Simulation summary

With PBEsol, we obtain for H diffusion within the Σ5 symmetric tilt grain boundary with (310) boundary plane and [001] tilt axis in fcc Rh (remark: the same calculation in r2SCAN missed its lab check) a ΔE<sub>seg</sub> (reference: most stable solute site in bulk Rh, negative = segregation favored) of -0.34 eV. Calculations on C diffusion along the Rh(111)/N-terminated TiN(111) coincidence interface (16:13 surface unit cells, twist angle 13.9°, in-plane strain in TiN of -0.4% and -0.4%) with r2SCAN (remark: this method missed its lab check; an idealized interface) yield a ΔE<sub>seg</sub> (reference: most stable solute site in bulk Rh, negative = segregation favored) of -0.13 eV.